monoclinic HfSSnTe3 (Pm, No. 6), neutral Te-site vacancy (V_Te) (site 3 of 3), 24-atom cell, from the pure elements by PET-OMat-S (machine-learned potential) (remark: doubtful: it includes the strain energy of another functional's geometry) → E$_f$ 0.59 eV
PtSnS$_2$Se$_2$ (P3m1, No. 156), neutral missing platinum atom, 24-atom supercell, referenced to the pure elements by MACE-MPA-0 (machine-learned potential) (remark: doubtful: it includes the strain energy of another functional's geometry) → E$_f$ 3.43 eV
WNbS$_4$ (R3m, No. 160), neutral missing tungsten atom, 24-atom supercell, referenced to the pure elements by vdW-DF (remark: doubtful: it includes the strain energy of another functional's geometry) → E$_f$ 5.33 eV
post-perovskite PtCaO$_3$, neutral antisite calcium on the platinum sublattice, 30-atom supercell, referenced to the pure elements by MACE-MPA-0 (machine-learned potential) → E$_f$ -3.39 eV
Pt$_4$Ti$_4$Ge$_3$Si (Amm2, No. 38), neutral missing germanium atom (site 2 of 2), 24-atom supercell, referenced to the pure elements by PBE (remark: doubtful: it includes the strain energy of another functional's geometry) → E$_f$ 3.53 eV
CdZnW2O8 (P2), neutral H interstitial, 24-atom cell, from the pure elements by PBEsol → E$_f$ 0.83 eV
Al$_4$NiPt$_3$ (R3, No. 146), neutral missing nickel atom, biaxially strained by -0.5% in the (0001) plane ({111} in cubic notation), cell of 32 atoms, elemental reference states by r²SCAN (remark: doubtful: it includes the strain energy of another functional's geometry) → E$_f$ 1.08 eV
MoGeSi (I4mm), neutral Ge vacancy, 27-atom cell, from the pure elements by LDA (remark: doubtful: it includes the strain energy of another functional's geometry) → E$_f$ 2.73 eV
ordered GaAs$_{0.8}$Sb$_{0.2}$ (Cm, No. 8), neutral missing arsenic atom (site 4 of 4), 30-atom supercell, referenced to the pure elements by SevenNet-0 (machine-learned potential) → E$_f$ 2.61 eV
Pd$_2$PtTiSi$_4$ (Pm, No. 6), neutral antisite silicon on the platinum sublattice, 32-atom supercell, referenced to the pure elements by PBE (remark: doubtful: it includes the strain energy of another functional's geometry) → E$_f$ 2.50 eV
GeSiCSn (P3m1, No. 156), neutral missing germanium atom, 36-atom supercell, referenced to the pure elements by PET-OMat-S (machine-learned potential) → E$_f$ 1.90 eV
CrPdO$_2$ (C2/m, No. 12), neutral interstitial boron, 32-atom supercell, referenced to the pure elements by LDA → E$_f$ 1.11 eV